DFT results

Task: estimate the r2SCAN+rVV10 result for H₂S on am-HfO₂ with a surface OH concentration of 6.7×10¹⁴ cm⁻² (coverage 0.84 per nm², intact) (remark: one small patch, and a learned potential made the glass).
Answer: shortest bond from adsorbate S to surface Hf 3.04 Å and largest change in S-H bond length on adsorption 0.012 Å